Simulation summary

* AgInCr<sub>4</sub>Se<sub>8</sub> in F-43m: r2SCAN atomic volume 22.4 Å³/atom
* ZnV3O4 in Pm-3m: HSE06 atomic volume 9.9 Å³/atom
* ScTi<sub>4</sub>P<sub>5</sub> in P6<sub>3</sub>/mmc: r2SCAN+rVV10 atomic volume 16.0 Å³/atom
* LaYIrO<sub>5</sub> in C2/m: HSE06 atomic volume 14.1 Å³/atom
* NaTaO<sub>2</sub> in P6<sub>3</sub>/mmc: r2SCAN atomic volume 10.8 Å³/atom
* TaMoCo<sub>4</sub>Zn<sub>2</sub> in P4/mmm: r2SCAN atomic volume 12.7 Å³/atom
* YBi<sub>2</sub>CuO<sub>6</sub> in Pbca, no spin: r2SCAN+rVV10 atomic volume 14.3 Å³/atom
* KAsN2 in I-42d: r2SCAN atomic volume 14.4 Å³/atom
* CaCdVO<sub>3</sub>Te in P2<sub>1</sub>: r2SCAN+rVV10 atomic volume 20.1 Å³/atom
* Ba<sub>3</sub>Mn<sub>2</sub>Ta<sub>2</sub>O<sub>12</sub> in Pn-3m: r2SCAN+U atomic volume 12.9 Å³/atom
* YScZrO<sub>5</sub> in P31m: r2SCAN atomic volume 12.6 Å³/atom
* ZnTaN<sub>2</sub> in R3m: r2SCAN atomic volume 12.4 Å³/atom